the gas-phase reaction TiF4 + H2S → TiF3(SH) + HF was studied in transition-state theory on r2SCAN-D4//PBE0-D3(BJ) (remark: not checked against measurements; the saddle lies below the separated products; the barrier from the reactants' complex may be much higher), where its base-10 logarithm of the per-molecule reaction rate in s⁻¹ at 200 °C and p(co-reactant) = 100 Pa equals -4.1, its base-10 logarithm of the per-molecule reaction rate in s⁻¹ at 300 °C and p(co-reactant) = 100 Pa equals -2.8 and its base-10 logarithm of the per-molecule reaction rate in s⁻¹ at 400 °C and p(co-reactant) = 100 Pa equals -1.9. A C atom (bonded to O and 2 C, and to O of the surface) of intact adsorbed hexafluoroacetylacetone (enol) on amorphous HfO₂ surface at a coverage of 6.7 OH per nm² (at a coverage of 0.84/nm²) was studied in HSE06 ΔSCF on r2SCAN+rVV10 geometries (remark: its lab check passed, but had no case like this; one small patch, and a learned potential made the glass; at best metastable, as a reacted form is lower; a bond of the surface opens), where its C 1s binding energy (referenced to the vacuum level of the adsorbate-free surface, calibrated to one measured line) equals 293.73 eV. Within HSE06 on r2SCAN geometries, a Zn atom (bonded to 4 O and 1 H; to 4 O without the defect; 1.91 Å from the defect) at interstitial H (charge -1; as H on metal; nearest metals Zn at 1.7 Å, Zn at 1.9 Å, Zn at 2.3 Å, Zn at 2.6 Å and Zn at 3.1 Å) in indium zinc oxide (amorphous, 1 In per 5 Zn) (remark: such values missed their lab check; a learned potential made the glass; usually not the lowest form at this charge) is found to have a ⁶⁷Zn quadrupolar coupling constant C_Q of -21.9 MHz. Within HSE06, the carbon–gallium complex (Cᵢ–Ga_Si) in diamond cubic silicon (Fd-3m) (charge 0, spin 1/2, about C2v symmetry, nucleus: C with 2 Si at 1.82 Å and 1 Ga at 1.92 Å, part of the defect and with the most spin) is found to have a smallest-magnitude principal component of the carbon-13 HFC tensor of 10.1 MHz, a principal ¹³C hyperfine coupling constant of intermediate magnitude of 11.9 MHz, a ¹³C hyperfine principal value A_zz (largest in magnitude) of 171 MHz and a core spin-polarisation contribution to the ¹³C Fermi contact term of -63.8 MHz. Substitutional niobium on the silicon site (Nb_Si) in alpha-quartz silicon dioxide (P3₂21) (charge 0, spin 1/2, about C2 symmetry, nucleus: Si with 4 O at 1.61 Å, 3.22 Å from the atom with the most spin, mean of 2 alike) was studied in HSE06 (remark: the isotropic part lacks core polarization), where its isotropic HFCC of ²⁹Si equals -4.44 MHz and its A_dip(²⁹Si) (A∥ = A_iso + 2A_dip) equals -0.81 MHz. Within DD-PBE0 on HSE06 geometries, substitutional aluminum on the silicon site (Al_Si) in 4H-silicon carbide (4H polytype, charge 0, spin 1/2, on the hexagonal site of Si, about C1 symmetry, nucleus: Al with 4 C at 1.97 to 2.01 Å, part of the defect, 2.01 Å from the atom with the most spin) (remark: the cell is far too small for this state; sensitive to the k-mesh) is found to have a ²⁷Al quadrupolar coupling constant of 3.70 MHz and a Voronoi spin population of the atom of 0.012 electrons. Al_5 cluster on the clean Ta-terminated θ-TaN(0001) surface (minimum-energy configuration found, non-reacted with the surface) was studied in RPBE (remark: the same calculation in r2SCAN+rVV10 missed its lab check; a larger cell may hold a lower, longer shape), where its average adatom–adatom binding energy per atom of the cluster, isolated-adatom reference (positive = attractive) equals 0.46 eV, its dissociation energy for loss of one atom as an isolated adatom equals 0.96 eV, its energy per atom relative to the bulk metal equals -0.76 eV, its cohesive energy per atom of the adsorbed cluster, including its bonding to the surface, vs. free atoms (positive = bound) equals 3.91 eV and its ΔE of fission into supported clusters of size 3 and 2 equals 1.03 eV. Within a collision-limit estimate on PBE0-D3(BJ), the gas-phase reaction SiF3(NH2) → SiF2(NH2) + F (remark: not checked against measurements) is found to have a log10 of an upper bound on the high-pressure rate constant in s⁻¹ at 200 °C of -54.8, a log10 of an upper bound on the high-pressure rate constant in s⁻¹ at 300 °C of -42.2 and a log10 of an upper bound on the high-pressure rate constant in s⁻¹ at 400 °C of -33.4. Within r2SCAN+rVV10, the ligand transfer F* + Sn(acac)2 → acac* + SnF(acac), which hands acac to a top La atom (originally bonded to 9 F) on LaF₃(0001) surface (cell area 1.33 nm²) (remark: this method missed its lab check on barriers; a higher saddle may lie on the way; a lower path may exist; the saddle covers only a later part of the step) is found to have an activation energy from the adsorbed state of 0.68 eV and an energy of the transition state relative to the isolated reactants of -0.84 eV. Gd-doped wurtzite GaN with Gd on 16.7% of cation sites ((0001) growth plane, -3% biaxial strain, disorder represented by a single quasi-random Ga₄₀Gd₈N₄₈ supercell) was studied in LDA (remark: the same calculation in HSE06 missed its lab check; 4f levels left out), where its calculated E_g (counting any defect levels) equals 1.97 eV. An O atom (bonded to 1 Ga and 2 Zn; 3.62 Å from the defect) at an O vacancy (charge +2; the missing O was bonded to 1 In and 2 Ga; nearest metals In at 2.5 Å, Ga at 2.6 Å, Ga at 2.8 Å, Zn at 3.3 Å and Zn at 3.3 Å) in low-density amorphous InGaZnO₄ (4.75 g/cm³) was studied in r2SCAN (remark: not checked against measurements; a learned potential made the glass; without the cell's charged background, about 0.2 eV higher per unit of positive charge; with the core hole its sign may differ), where its initial-state chemical shift of the O 1s binding energy from its mean in the defect-free film equals 0.75 eV and its initial-state chemical shift of the O 1s XPS binding energy from the same atom's defect-free value equals 0.17 eV. Within ωB97X-D3(BJ), gaseous MoO(acac)2(OH)2 (acac: acetylacetonate) is found to have a permanent dipole moment of 4.90 D. Within PBE0-D3(BJ)/SMD//B3LYP-D4, the aqueous cleavage of the Si-O bond of Si(OSi(OH)3)F2-OSi(OH)3 (a cluster model of SiO2) by F⁻ (3 further explicit waters, etchant at 1 mol/L, an alternative to the lowest path found, associative path) (remark: this method missed its lab check) is found to have an effective activation Gibbs energy at 25 °C (maximum rise above the lowest preceding minimum, reactants included) of 62.7 kJ mol⁻¹. D513 Ni2Al3(11-20) with a flat, clean surface (periodic surface cell of 135 Å²) was studied in LAK + Boltzmann transport (remark: the same calculation in r2SCAN missed its lab check on pure metals), where its non-specularity 1 − p of electron scattering (0 if specular) equals 0.069, its Δρ·d per surface, thick-film limit, averaged over current directions equals 2.18 μΩ cm nm, its dρ/d(1/t) per surface in the thick-film limit, J ∥ [0001] equals 2.16 μΩ cm nm, its dρ/d(1/t) per surface in the thick-film limit, J ∥ [1-100] equals 2.20 μΩ cm nm, its diffuse fraction (1 − p) for the unrelaxed atomic positions, 0 for mirror-like reflection equals 0.075 and its dρ/d(1/t) per surface in the thick-film limit for specularity parameter p = 0 equals 31.60 μΩ cm nm. Within rev-vdW-DF2//r2SCAN+rVV10, AlMe2Cl adsorbed on β-Si3N4(10-10) with 4.5 NH2 and 4.5 NH per nm² (coverage 0.76 × 10¹⁴ cm⁻², molecular state) (remark: not checked against measurements) is found to have an adsorption energy referenced to half a gas-phase [AlMe2Cl]2 molecule of -1.17 eV. Within PBEsol on r2SCAN geometries, slip by 1/3[-1-123] on the (11-22) plane in gallium(III) phosphide (GaP) (P6₃mc) (slip between atomic layers separated by 1.23 Å) (remark: not checked against measurements) is found to have an unstable stacking energy, atoms relaxed only perpendicular to the fault plane of 2028 mJ/m².